DFT results

Calculations on a freestanding sheet of AuCl (biaxial in-plane strain ε = +0.5%) with HSE06 yield a calculated band gap of 3.47 eV. With HSEsol, we obtain for ordered Sn0.5Si0.125Ge0.375 (P3m1, #156) ((0001) biaxial strain, ε_∥ = +3%, ε_⊥ = 0) a calculated band gap of 0.00 eV. With LDA, we obtain for a freestanding sheet of ScSbSe2Te (biaxial in-plane strain ε = +2%) a calculated band gap of 0.64 eV. Calculations on Si2TiO6 (I4/mmm, #139) with GW (G0W0 from PBE) yield a calculated band gap of 1.47 eV.